Simulation summary

* tetragonal SrGaAlS4 [P4/nbm], silicon substituting for gallium (Si_{Ga}): DD-RSH-CAM (remark: further charges may be stable) (-1/+1) CTL above the VBM 4.15 eV, (-1/+1) CTL below the CBM 0.50 eV
* M-LiTa3O8, (22-1) slab, terminated by O over O, 2 O, O, O and LiTa3: r²SCAN occupied surface-state level above the bulk VBM 0.45 eV, isotropic surface stress f (tensile positive) 1.2 N/m
* Tl3B3S10 [P-1], (011) surface, ending in Tl over Tl and TlS2, from the bulk band edges: r²SCAN E_vac − E_CBM 3.0 eV
* 1T-platinum(IV) sulfide [P-3m1], nitrogen substituting for sulfur (N_{S}): r2SCAN+rVV10 with HSE06 band edges unpaired-electron count n_unp at a net charge of 0 1, unpaired-electron count n_unp at a net charge of -1 0.00
* L10 NiPt [P4/mmm], isolated Au solute atom: r²SCAN (remark: it replaces Pt) E_sol at the solubility limit 0.36 eV, volume difference relative to the pure host 2.4 Å³ per solute atom
* monoclinic AlV3O9 [C2/c]: r²SCAN dNN(V–O) 1.66 Å, dNN(Al–O) 1.88 Å
* monoclinic Bi6ZnO8(SO4)2 [C2], (20-1) slab, terminated by Bi over O, from the bulk band edges: HSE06 valence band maximum below the vacuum level 6.1 eV
* tetragonal HgCdTe2 [P-4m2], (100) slab, terminated by HgTe over CdTe and, on the other side, terminated by CdTe over HgTe: r2SCAN+rVV10 mean E_surf 0.31 J/m², mean tensile surface stress averaged over in-plane directions 0.3 N/m
* hexagonal YCo4B [P6/mmm], pair of B_Co and Co_B antisite defects, charge: 0: r²SCAN formation energy of a close antisite pair 1.65 eV
* orthorhombic CaZrO3 [Pnma], Cl on O's site, site 4c at 0.46 0.25 0.61: r2SCAN with HSE06 band edges (remark: further charges may be stable) PL FWHM (300 K, hole capture, initial charge 0) 0.61 eV
* V3SeTe3 [C2/m], random substitutional alloy: r²SCAN energy of mixing 21.6 meV atom⁻¹, alloy interaction parameter 0.201 eV per shared site, crystallographic density Dx 6.30 g/cc, unit-cell volume increase over the Vegard value -0.1 %
* monoclinic silver monoxide, (111) slab, terminated by O over 2 Ag: r²SCAN workfunction 5.9 eV
* cubic calcium difluoride [Fm-3m], yttrium-yttrium pair (Y_{Ca}–Y_{Ca}): HSE06 complex binding energy ((Y_{Ca}-Y_{Ca})[+2] from Y_{Ca}[+1] + Y_{Ca}[+1], positive if bound) -0.50 eV
* delafossite palladium cobalt oxide [R-3m], (0001) slab, terminated by O over Co and, on the other side, terminated by Pd over O: r2SCAN+U mean E_surf 2.59 J/m², mean tensile surface stress averaged over in-plane directions 1.7 N/m
* tetragonal SrScP [P4/nmm]: r2SCAN+rVV10 calculated band gap of the monolayer 0.00 eV
* monoclinic FeCr2Se4 [C2/m], (100) slab, terminated by Cr over Se: r²SCAN isotropic surface stress f (tensile positive) -0.2 N/m